Task: estimate the harmonic transition-state theory on r2SCAN+rVV10//rev-vdW-DF2 result for the elementary step cyclo[C(CHC)CHCHCHCHCH]* + O* -> cyclo[C(CC)CHCHCHCHCH]* + OH* on the Mo(111) surface (remark: the same calculation in rev-vdW-DF2 missed its lab check on barriers).
Answer: log10 of the forward rate constant in s⁻¹ (200 °C, per site at unit coverages) -0.4, log10 of the forward rate constant in s⁻¹ (300 °C, per site at unit coverages) 2.1, log10 of the forward rate constant in s⁻¹ (400 °C, per site at unit coverages) 3.8 and log10 of the backward rate constant in s⁻¹ (300 °C, per site at unit coverages) 5.0